First-principles data

* monoclinic HfO2 (P21/c), F on O's site next to a vacancy of O, on the O site with 4 Hf neighbours at a mean 2.20 Å and the O site with 3 Hf neighbours at a mean 2.08 Å, net spin 1 μB at charge 0 and 0 μB at charge -1: DD-r²SCAN (remark: the host also self-traps holes; such values missed their lab check) vertical emission energy if radiative (hole capture at charge -1) 5.17 eV
* bulk Ge (Fd-3m) containing Tl_Ge defects at a site fraction of 1.56% (6.8×10²⁰ cm⁻³), neutral dopants in a periodic supercell, undoped r2SCAN lattice parameters, without SOC, CBM taken at L: r²SCAN (remark: not checked against measurements) number of free holes per dopant 1